First-principles data

At the vdW-DF2 level, ZrVSe2Te2 [P3m1] shows an atomic volume of 29.4 A^3/atom.
At the DFT-PBEsol level, tetragonal ordered W0.75Mo0.25 [P4/mmm, No. 123] shows a Debye temperature from elastic wave velocities of 391.6 K.
According to rev-vdW-DF2, monoclinic Ca4Pd4ZnHg [C2/m, No. 12] has a mean density of states in a window of roughly ±0.2 eV centred on EF of 0.421 states/eV per atom.
According to MACE-MPA-0 (machine-learned potential), tetragonal V2CO [P4/mmm, No. 123] (remark: not the ground state) has an arithmetic mean of the Voigt and Reuss shear moduli of 81.75 GPa, a Young's modulus (Voigt–Reuss–Hill average) of 206.9 GPa, an elastic modulus C11 of 344.6 GPa, an elastic modulus C12 of 169.6 GPa, an elastic modulus C13 of 87.75 GPa and an elastic modulus C33 of 136.1 GPa.